First-principles data

r²SCAN+rVV10 predicts that GaGeTe (space group C2/m) (+1.5% uniaxial strain along [100]) has a lattice constant a of 7.122 Å, a lattice constant b of 4.037 Å, a lattice constant c of 11.89 Å, a density of 5.354 g/cm³, a mean distance to the nearest neighbour of 2.504 Å and a shortest distance from Ge to its first shell of neighbours of 2.426 Å. Experimentally, unstrained GaGeTe (rhombohedral, R-3m) has a density of 5.46 g/cm³ (calculated from lattice parameters, X-ray).

r²SCAN predicts that AlB2-type HfB₂ (space group P6/mmm) has a resistivity times mean free path, ρλ (along c) of 22.76 10⁻¹⁶ Ω m².

LDA predicts that PSeCl (space group P3m1) (remark: without LO-TO splitting) has a highest zone-center phonon of 392 cm⁻¹.

LDA predicts that Sb3AlNAs3 (space group Cm) (+1.5% biaxial strain in the (001) plane) has a volume of 24.1 Å³ per atom.